First-principles data

formula, space group, case, functional, VBM depth below vacuum [eV]
Sc3GaAlN5, #44, "(010) slab, 8.8 Å film", SCAN+rVV10, 4.2